Computed values

Formula & Symmetry & Theory & Largest local moment [μB] & Magnetic polarization J [T] & abs(P(EF)) [%] \\
\hline
orthorhombic Ge1 Ni3 S5 & Pmn21 & r²SCAN+rVV10 & 1.37 & 0.00 & 0.00 \\